InGaZnO4 in the amorphous phase, O atom (neighbours Ga at 1.89 Å (which has 3 O), Zn at 1.99 Å (4 O), Zn at 2.01 Å (4 O), Ga at 2.34 Å (5 O); 1.63 Å from the defect) at an O vacancy holding one H (charge -1; as H on metal; the missing O was bonded to 2 Ga and 2 Zn; nearest metals Zn at 2.0 Å, Ga at 2.0 Å, Zn at 2.0 Å, Ga at 2.4 Å and Zn at 3.3 Å) | DFT-r2SCAN (remark: such values missed their lab check; a learned potential made the glass; metals trap two of the electrons, and in HSE06 such forms are almost never as stable as charge +1) | ¹⁷O quadrupolar coupling constant C_Q 3.48 MHz | asymmetry ηQ of the quadrupole coupling tensor 0.50